PBE run on Zn₂MgS₂Se [No. 119] (remark: without LO-TO splitting) finished: top zone-centre optical mode = 351 cm⁻¹
PBE+D3(BJ) run on SiSeS [Pban], Br substituting for Se, 1 in 16 finished: substitution energy = 0.73 eV